hexagonal IrRh2Co9 (P-62m); DFT-r2SCAN; net magnetic moment 1.53 μB/atom
orthorhombic MgCd2HgSe4 (Pmm2), ε_[010] = -1.5%, uniaxial; DFT-PBE; theoretical smallest direct gap 0.470 eV
triclinic Hg2B2O5 (P-1), at the lattice parameters of Cd2B2O5; DFT-PBEsol; mean electron effective mass 0.54 m_e
orthorhombic CrGa4 (Immm), at the lattice parameters of MoGa4; DFT-PBE (remark: doubtful); density of states within about 0.2 eV of the Fermi level 0.532 states/eV per atom; largest spin moment on one atom 2.153 μB
B31 NiSi, pressure: 12 GPa; DFT-r2SCAN; density of states within about 0.2 eV of the Fermi level 0.231 states/eV per atom
orthorhombic InAlPAs (Pmm2), biaxially strained by +1.5% in the (001) plane; PW91; energy relative to the unstrained cell 3.068 meV/atom; mean in-plane stress, positive in tension 1.385 GPa
trigonal Cu2Al3 (P-3m1), biaxially strained by +1.6% in the (0001) plane; DFT-PBE; strain normal to the (0001) plane -0.643 %
monoclinic RbKH4N2 (Pm), ε_[100] = +1.5%, uniaxial; DFT-HSE06; theoretical smallest direct gap 3.735 eV